DFT results

When Ba3Pb5 [Cmcm] is calculated with r2SCAN, the average imaginary part of the interband relative permittivity (800–2500 nm) is 23.
We ran r2SCAN on Sr2Pt4As2P [I-4m2] and found that its average imaginary part of the interband relative permittivity (800–2500 nm) is 23.
We ran r2SCAN on LuNbB4 [P6/mmm] and found that its average imaginary part of the interband relative permittivity (800–2500 nm) is 27.
When LaNiRhSbAs [P4/nmm] is calculated with r2SCAN, the average imaginary part of the interband relative permittivity (800–2500 nm) is 35.
We ran r2SCAN on BaRh2GaSn [I4mm] and found that its average imaginary part of the interband relative permittivity (800–2500 nm) is 24.
We ran r2SCAN on Ti2Si3 [Fmmm] and found that its average imaginary part of the interband relative permittivity (800–2500 nm) is 39.
When La7Sn3N2 [Cmmm] is calculated with r2SCAN, the average imaginary part of the interband relative permittivity (800–2500 nm) is 24.
We ran r2SCAN on AlB2-type magnesium diboride and found that its average imaginary part of the interband relative permittivity (800–2500 nm) is 3.0.
We ran r2SCAN on Zr4Co4Si7 [I4/mmm] and found that its average imaginary part of the interband relative permittivity (800–2500 nm) is 37.
We ran r2SCAN on BaLaPd4Sn2 [P-6m2] and found that its average imaginary part of the interband relative permittivity (800–2500 nm) is 15.
We ran r2SCAN on HfTi2Ni9 [P4/mmm] and found that its average imaginary part of the interband relative permittivity (800–2500 nm) is 24.
We ran r2SCAN on Sr2Mg3InSn4 [P-4m2] and found that its average imaginary part of the interband relative permittivity (800–2500 nm) is 9.6.
We ran r2SCAN on Sr2GaSi [P21/m] and found that its average imaginary part of the interband relative permittivity (800–2500 nm) is 8.2.
When Y4As2PS [P2/m] is calculated with r2SCAN, the average imaginary part of the interband relative permittivity (800–2500 nm) is 0.58.
We ran r2SCAN on Pd4CuAl [C2/m] and found that its average imaginary part of the interband relative permittivity (800–2500 nm) is 27.
We ran r2SCAN on Zr4InC2S [P-6m2] and found that its average imaginary part of the interband relative permittivity (800–2500 nm) is 31.
When Cu3Ag [C2/m] is calculated with r2SCAN, the average imaginary part of the interband relative permittivity (800–2500 nm) is 19.
When Nb4CoSi [P4/mcc] is calculated with r2SCAN, the average imaginary part of the interband relative permittivity (800–2500 nm) is 48.
We ran r2SCAN+rVV10 on CaYBi [I4/mmm] and found that its average imaginary part of the interband relative permittivity (800–2500 nm) is 6.4.
We ran r2SCAN on Hf6MoIn5 [Cmmm] and found that its average imaginary part of the interband relative permittivity (800–2500 nm) is 35.
When Mg3Ru2PdSn3 [P-62m] is calculated with r2SCAN, the average imaginary part of the interband relative permittivity (800–2500 nm) is 36.
When Yb2InGe2 [P4/mbm] is calculated with r2SCAN, the average imaginary part of the interband relative permittivity (800–2500 nm) is 33.
We ran r2SCAN on MgNi2Ga2 [P4/mbm] and found that its average imaginary part of the interband relative permittivity (800–2500 nm) is 36.
We ran r2SCAN on Ca2Zn12Al5 [R-3m] and found that its average imaginary part of the interband relative permittivity (800–2500 nm) is 66.